crystal & space group & functional & directional harmonic mean hole mass ⟨1/m$_{h}$*⟩⁻¹ [m_0] & LaTlSSe–LaTlSTe mixing energy (R3m endmembers as reference) [meV per atom] \\
\hline
La$_{3}$Tl$_{3}$S$_{3}$TeSe$_{2}$ & Cm & r2SCAN+SOC & 0.435 & 2.244 \\